r2SCAN+D3(BJ) run on AlInN2 (P3m1), (0001) biaxial strain, ε = +0.5% finished: softest optical mode frequency at q = 0 (negative if unstable) = 151.7 cm⁻¹, orientationally averaged electronic relative permittivity ε_r,∞ = 5.580, orientationally averaged refractive index in the long-wavelength limit = 2.362
PET-OMat-S (machine-learned potential) run on Ni2NbHf (P4/mmm) finished: softest optical mode frequency at q = 0 (negative if unstable) = 92.71 cm⁻¹